Simulation summary

Calculations on Al on Ga's site with added H near the interface of amorphous SiO2 on amorphous InGaZnO4 (model 2) (4.1 Å into the amorphous InGaZnO4 from interface 1) with DFT (r2SCAN) (remark: one site in one model; not checked against measurements) yield a defect passivation energy, H₂ molecule reference, mid-gap Fermi level of amorphous InGaZnO₄ (negative = energy released) of -1.46 eV.